Within harmonic transition-state theory on optB88-vdW//rev-vdW-DF2, the reaction Ru(CH3)Cp(CO)2* → Ru(CH3)Cp(CO)* + CO* on Ru(0001) precovered with 10.1 H per nm² (1.59 nm² cell) (remark: the same calculation in rev-vdW-DF2 missed its lab check on clean surfaces' barriers; the search may have missed a lower arrangement of the layer; may be too fast, as any rise to the separated fragments isn't counted) is found to have a log10 of the forward rate constant in s⁻¹ (200 °C) of 11.5, a log10 of the forward rate constant in s⁻¹ (300 °C) of 11.9, a log10 of the forward rate constant in s⁻¹ (400 °C) of 12.1 and a log10 of the reaction probability per collision from the gas (300 °C, if the layer doesn't block it) of 0.0.
Within LAK on r²SCAN geometries, an O atom (bonded to 1 In and 3 Ga; to 1 In and 2 Ga without the defect; 2.65 Å from the defect) at an O vacancy (charge +2; the missing O was bonded to 3 Ga; nearest metals Ga at 1.8 Å, Ga at 2.1 Å, Ga at 2.8 Å, In at 3.1 Å and Ga at 3.5 Å) in non-crystalline In-Ga oxide of metal composition In:Ga = 1:2 (remark: such values missed their lab check; a learned potential made the glass; the sign means little, as η is near 1) is found to have a quadrupole coupling C_Q of ¹⁷O of -1.78 MHz.
Within r²SCAN+rVV10, the reaction O-H* + GeCl4 → O-GeCl3* + HCl (first ligand exchange) on monoclinic HfO2(-111) bearing 2.3 terminal OH and 2.3 bridging OH per nm² (hydroxylated) (1.31 nm² cell) (remark: this method missed its lab check on barriers; other bonds change too; the saddle may be that of another motion) is found to have an activation barrier (from an intermediate) of 1.10 eV, a transition-state energy (relative to the separated reactants) of -0.97 eV and a reverse barrier (from an intermediate) of 0.73 eV.
A Mo atom (bonded to 2 O and 2 Cl, and to Pd of the surface) of intact adsorbed MoO2Cl2 on Pd(111) (clean surface) (coverage 0.95 per nm²) was studied in r²SCAN ΔSCF on r²SCAN+rVV10 geometries (remark: not checked against measurements; at best metastable, as a reacted form is lower; less sure for a transition metal in a compound), where its core-level Mo 3d5/2 binding-energy shift (relative to Mo bonded to 2 O and 2 Cl in gaseous MoO2Cl2, after adding the adsorbate-free surface's work function) equals -4.46 eV, its initial-state part of the Mo 3d5/2 shift (relative to Mo bonded to 2 O and 2 Cl in gaseous MoO2Cl2, after adding the adsorbate-free surface's work function) equals -0.71 eV and its final-state (screening) part of the Mo 3d5/2 shift (relative to Mo bonded to 2 O and 2 Cl in gaseous MoO2Cl2, after adding the adsorbate-free surface's work function) equals -3.75 eV.
Within ωB97X-D3(BJ), the transition state of the gas-phase oxidative addition Cu(acac) + CH3CH2I → Cu(C2H5)(acac)I (singlet path; acac: acetylacetonate) is found to have a C-I distance (breaking bond) of 2.42 Å, a C-I Mayer bond order (breaking bond) of 0.65, a Cu-C distance (forming bond) of 2.16 Å, a Cu-C Mayer bond order (forming bond) of 0.41, a Cu-I distance (forming bond) of 2.43 Å and a Cu-I Mayer bond order (forming bond) of 0.66.
Within CCSD(T) with measured sublimation enthalpies, solid tungsten formation via WBr5(g) + 5/2 CH3CH2OH(g) → W(s) + 5/2 CH3CHO(g) + 5 HBr(g) is found to have a reaction enthalpy at 298 K of 2.05 eV.
Within B2GP-PLYP-D3(BJ)//ωB97X-D3(BJ), the gas-phase dissociative ionization e⁻ + TiCl3(hmds) → TiCl3⁺ + hmds + 2 e⁻ (hmds: bis(trimethylsilyl)amido) (remark: not checked against measurements) is found to have a thermochemical threshold energy at 0 K of 12.93 eV.
Within GGA-PBEsol, Bi solute at the Σ9 (111)/(-1-15)[1-10] asymmetric tilt GB in fcc Cu (one solute atom per 1.00 nm²) (remark: only its sign in r2SCAN was checked against measurements) is found to have a Rice-Wang change in the work of separation per solute atom (negative if embrittling) (solute left where the cleavage finds it) of -1.58 eV.
A C atom (bonded to 2 H, N and C; C-N 1.46 Å, C-C 1.53 Å; one of 2 alike) of intact adsorbed Hf(NEt2)4 on Mo(110) (clean surface) (coverage 0.65 per nm²) was studied in r²SCAN on r²SCAN+rVV10 geometries, where its Bader charge of C (ground state) equals 0.38 e and its range of the initial-state C 1s shifts over the like atoms (highest less lowest) equals 0.10 eV.
Within r²SCAN molecular dynamics, the recoil ejection of Cl from the surface of m-ZrO2(-111) surface, modified from bare by replacing O with 2 Cl (0.8 nm⁻²) (kick along the outward normal to the Cl atom, which has 2 Cl-Zr bonds to the surface and lies 0.16 Å below the highest atom, 1.33 nm² cell at 0 K, one trajectory after a recoil of 6.208 eV) is found to have a kinetic energy of the Cl along the normal (at 9.18 fs) of 5.59 eV, a kinetic energy of the Cl along the normal (at 19.38 fs) of 4.52 eV, a kinetic energy of the Cl along the normal (at 28.8 fs) of 3.71 eV, a kinetic energy of the Cl along the normal (at 41.38 fs) of 2.93 eV, a kinetic energy of the Cl along the normal (at 55.44 fs) of 2.35 eV and a kinetic energy of the Cl along the normal (at 68.3 fs) of 1.99 eV.
Within HSE06 ΔSCF on r²SCAN+rVV10 geometries, an F atom (bonded to In of the surface) of reacted NF3 (split into N (on In and P), 2 × F (on P) and F (on In)) on bare InP(110) surface (coverage 0.68 per nm²) (remark: not checked against measurements; other products may be lower) is found to have a core-level F 1s binding-energy shift (relative to F bonded to N in gaseous NF3) of -7.31 eV.
A C atom (bonded to 3 H and Al) of intact adsorbed AlMeCl2 on Ir(111), with a quarter layer of O in fcc hollows (2×2) (coverage 0.98 per nm²) was studied in RPBE ΔSCF on r²SCAN+rVV10 geometries (remark: not checked against measurements; at best metastable, as a reacted form is lower), where its core-level C 1s binding-energy shift (relative to C bonded to 3 H and Al in gaseous AlMeCl2, after adding the adsorbate-free surface's work function) equals -1.94 eV.
atomic S on the Si-terminated hexagonal MoSi2(10-11) surface (1.4 S atoms/nm², most stable site) was studied in rev-vdW-DF2 (remark: this method missed its lab check on pure metals), where its adsorption energy (S taken from gaseous H2S minus H2, negative if exothermic) equals -1.62 eV.
Within r²SCAN+rVV10, the reaction In-O + NH3 → In-NH2 + H-O of one molecule with one In-O bond in non-crystalline InGaZnO4 (at one 2.19 Å bond picked as typical, with the attacked In bonded to 6 O, and the leaving O to 4 In at angles of 108°, 112° and 139° to the bond, before the molecule comes) (remark: a learned potential made the glass) is found to have a Bader charge of the attacked In of 1.96 e and a Bader charge of the leaving O of -1.28 e.
Within r²SCAN+rVV10, W(CO)6 on unpassivated AlN(10-10) (coverage 1.08 per nm², intact) (remark: not checked against measurements; at best metastable, as a reacted form is lower in r2SCAN+rVV10; a bond of the surface opens) is found to have an adsorption energy (negative if bound) of -4.02 eV.
the reaction Rh(CH3C(O)CHC(CH2)O)(acac)2* → Rh(acac)2* + CH3C(O)CHC(CH2)O* on Rh(111) precovered with 23.5 B per nm² (1.57 nm² cell, acac: acetylacetonate) was studied in RPBE//rev-vdW-DF2 (remark: the layer has a lower arrangement that the search missed; the surface itself rearranges; counts from the reactant's rearranged layer; the search may have missed a lower arrangement of the layer; it binds differently on the clean surface; the clean surface's cell may differ in width), where its energy of the transition state less that on the clean surface, both relative to the gas equals -2.99 eV.